Calculated properties

With r2SCAN, we obtain for cobalt substituting for vanadium (Co$_{\mathrm{V}}$) in L10 VIr (P4/mmm) (1 of 16 replaced) a cell parameter a of 2.734 Å, a c of 3.634 Å, a ⟨d$_{NN}$⟩ (dopant site, 12-fold coordination) of 2.646 Å and a relative change in volume per atom of -0.435 %.
Calculations on a (0001)-oriented Ca2 Mg4 Zn1 surface (R$\bar{3}$m) (slab thickness = 22.2 Å) with r2SCAN yield a DOS within ~0.2 eV of E$_F$ of 0.549 states/eV per atom.